Li₂Sr₂Nb₃O₁₀ (space group I4/mmm, no. 139) | r2SCAN+rVV10, for the best-conducting or the mean polarisation | lowest plasmon energy for the most conductive or the average polarisation 1.57 eV
Rb₃ScV₂O₈ (space group P-3m1, no. 164) | r2SCAN | magnetization M 0.00 μB/atom